First-principles data

Sn6Ge3Pb2Si (C2); PBEsol (remark: doubtful: it includes the strain energy of another functional's geometry); formation energy referenced to the P-4m2 phases of Sn2GeSi and Sn2GePb 5.683 meV atom⁻¹